Calculated properties

r2SCAN+rVV10 run on chlorine-terminated Ge(001)-2×1 surface, reaction BH3(g) + Cl* → BH2* + HCl(g) (exchange with a surface group; the two bonds swap partners) at a surface Ge atom, 2.56 nm² cell finished: zero-point correction to E_ads before reaction = 0.12 eV, change in the reaction energy on including ZPE, for separated reactants going to separated products = 0.03 eV
r2SCAN+rVV10 run on fluorinated wurtzite ZnO (10-10) surface with an F coverage of 11.9 nm⁻², ligand transfer F* + SiHCl3 → Cl* + SiHFCl2, which hands Cl to a top Zn atom (originally bonded to 4 F and 1 O), 1.34 nm² cell (remark: the surface is metastable, as it has a lower form) finished: ΔZPE of adsorption before reaction = 0.02 eV
r2SCAN+rVV10 run on hydroxylated m-ZrO2 ((-111)) with surface densities of 2.3 terminal OH, 2.3 bridging OH and 2.3 H2O per nm², reaction O-H* + ZnEt2 → O-ZnEt* + C2H6 (first ligand exchange), 1.33 nm² cell finished: zero-point correction to E_ads before reaction = 0.00 eV
r2SCAN+rVV10 run on LiF(100), ligand transfer F* + ZrCl4 → Cl* + ZrFCl3, which hands Cl to a top Li atom (originally bonded to 5 F), 1.18 nm² cell finished: ΔZPE of adsorption before reaction = 0.01 eV, zero-point correction to ΔE_r, non-interacting reactants to non-interacting products = 0.00 eV
r2SCAN+rVV10 run on Si(100)-(2×1), with one H on each dimer atom, reaction Si-H* + Mn(EtCp)2 → Si-Mn(EtCp)* + EtCpH (ligand exchange on a hydrogen-ended surface), 1.18 nm² cell (remark: the gas's spin state is unsure) finished: zero-point correction to E_ads before reaction = 0.06 eV, change in the reaction energy on including ZPE, for separated reactants going to separated products = 0.09 eV